Within r2SCAN, CsRb2KSb2O5 in Cm is found to have a computed least direct gap with spin-orbit coupling of 3.18 eV.
Within r2SCAN, Ra2CaWO6 in No. 225 is found to have a computed least direct gap with spin-orbit coupling of 3.28 eV.
Cs2NiTe2 in No. 71 was studied in r2SCAN+rVV10, where its computed least direct gap with spin-orbit coupling equals 1.07 eV.
Within r2SCAN+rVV10, Tl2Pb2USe6 in No. 12 is found to have a computed least direct gap with spin-orbit coupling of 0.79 eV.